When triclinic Cl11Mo3O3 (P1) is calculated with r2SCAN+U+rVV10, the calculated electronic band gap is 0.93 eV.

When SrOs4B4 (P42/n) is calculated with GGA-PBE, the net spin moment is 0.00 μ_B/atom.

When monoclinic ClLaP (P21/c) is calculated with DD-r2SCANH with spin-orbit coupling, the calculated electronic band gap is 1.56 eV.

We ran an optimally tuned hybrid with spin-orbit coupling on B2 ClCs and found that its calculated electronic band gap is 8.59 eV. Experiment gives it a band gap of 8.3 eV (ClCs type, mostly low-temperature values).

We ran r²SCAN on hexagonal GeLa3Tl (P63/mmc) and found that its largest site-resolved magnetic moment is 0.06 Bohr magnetons, its magnetization is 0.00 T and its Fermi-level spin polarization magnitude is 0.0 %.

When cubic Al3Os4Re (Im-3m) is calculated with r²SCAN, the crystallographic density D_x is 15.46 g cm⁻³, the E_coh per atom is 6.66 eV/atom and the electronic DOS g(E_F) is 0.365 per eV per atom.

When tetragonal Cl5MnRb2 (P4/mmm) is calculated with r2SCANh, the largest site-resolved magnetic moment is 3.69 Bohr magnetons, the magnetization is 0.00 T and the energy of the lowest non-ferromagnetic order relative to the ferromagnetic state is -61 meV per magnetic atom.

When monoclinic HfO4Pb2 (P21/c) is calculated with GGA-PBE, the formation energy is -2.06 eV/atom.

We ran r²SCAN on tetragonal P2Ru3Zn (P-4m2) and found that its formation energy is -0.35 eV/atom.

We ran r²SCAN on monoclinic Cr5KTe8 (C2/m) and found that its net spin moment is 1.07 μ_B/atom.

We ran r2SCAN+rVV10 on monoclinic K3Pt2RbTe4 (Cm) and found that its crystallographic density D_x is 5.50 g cm⁻³, its formation energy ΔE_cp relative to the most competing phases is 17 meV atom⁻¹ and its E_coh per atom is 3.50 eV/atom.

We ran r2SCAN+rVV10 on monoclinic CrNaO4Ti (P21/m) and found that its formation energy is -2.76 eV/atom.

When cubic Br6Cs2GaK (Fm-3m) is calculated with r2SCAN+rVV10, the cell volume per atom is 35.0 Å³/atom.

When hexagonal NaO2Rb (P63/mmc) is calculated with r²SCAN, the crystallographic density D_x is 3.48 g cm⁻³, the formation energy ΔE_cp relative to the most competing phases is 15 meV atom⁻¹ and the E_coh per atom is 3.02 eV/atom.

When monoclinic B3Li3O8Zn2 (Cm) is calculated with r²SCAN, the formation energy ΔE_cp relative to the most competing phases is 38 meV atom⁻¹.

When trigonal MnSb2Ti (P-3m1) is calculated with r²SCAN, the formation energy is -0.41 eV/atom.

When orthorhombic F6KV2 (Ima2) is calculated with r2SCAN+rVV10, the net spin moment is 0.56 μ_B/atom.

We ran GGA-PBEsol on KN3 (R-3m) and found that its crystallographic density D_x is 1.67 g cm⁻³. Experiment gives KN3 (body-centred tetragonal, I4/mcm) a density of 2.04 g/cm³.

We ran r2SCAN+rVV10 on monoclinic AlCl6Y (Cc) and found that its formation energy is -2.20 eV/atom.

When rhombohedral NbO6Ra2Sc (R-3m) is calculated with r²SCAN, the net spin moment is 0.00 μ_B/atom.

When monoclinic BN5Sr2 (P2/m) is calculated with r²SCAN, the formation energy is -0.73 eV/atom.

We ran r2SCAN+rVV10 on monoclinic Bi2O3 (P21/m) and found that its shear elastic modulus is 21 GPa and its E-modulus is 55 GPa. Experimentally, Bi2O3 (β (tetragonal)) has a Young's modulus of 90 GPa (490 nm film on fused quartz, (021) oriented, nanoindentation).

We ran r2SCAN+U+rVV10 on orthorhombic Cl2Fe (Pnnm) and found that its largest altermagnetic splitting between spin-up and spin-down bands is 0.38 eV, its average altermagnetic (AM) splitting of opposite-spin bands is 0.062 eV and its stabilization energy of the best altermagnetic state over the best non-altermagnetic state is 8.0 meV per magnetic atom.

When rhombohedral F12K2Ni3 (R-3m) is calculated with r2SCAN+U, the crystallographic density D_x is 3.44 g cm⁻³ and the formation energy ΔE_cp relative to the most competing phases is 52 meV atom⁻¹.

When monoclinic GaLa2MnO6 (P21/c) is calculated with r2SCAN+rVV10, the formation energy is -3.04 eV/atom.

We ran r²SCAN on Th3Ru4Os2P6 (I4/mmm) and found that its cell volume per atom is 17.2 Å³/atom.

When tetragonal GeLuMn (P4/nmm) is calculated with r²SCAN, the crystallographic density D_x is 8.91 g cm⁻³, the formation energy ΔE_cp relative to the most competing phases is 16 meV atom⁻¹, the E_coh per atom is 4.47 eV/atom and the electronic DOS g(E_F) is 0.57 per eV per atom.

We ran r²SCAN on monoclinic Ba2LaO6Ta (P21/c) and found that its crystallographic density D_x is 7.08 g cm⁻³, its formation energy ΔE_cp relative to the most competing phases is -31 meV atom⁻¹ and its E_coh per atom is 6.68 eV/atom.

We ran r2SCAN+rVV10 on K2BeZnAs2 (Pmmn) and found that its cell volume per atom is 24.0 Å³/atom.

When orthorhombic Fe12Th (Cmmm) is calculated with r²SCAN, the largest site-resolved magnetic moment is 2.82 Bohr magnetons, the magnetization is 1.95 T, the Fermi-level spin polarization magnitude is 56 % and the energy of the lowest non-ferromagnetic order relative to the ferromagnetic state is 16 meV per magnetic atom.

When orthorhombic LiO2V (Cmcm) is calculated with r2SCAN+U, the formation energy is -2.44 eV/atom.

We ran r²SCAN on tetragonal Fe5Rh7 (P4/mmm) and found that its largest site-resolved magnetic moment is 3.44 Bohr magnetons, its magnetization is 1.75 T, its Fermi-level spin polarization magnitude is 69 % and its energy of the lowest non-ferromagnetic order relative to the ferromagnetic state is 23 meV per magnetic atom.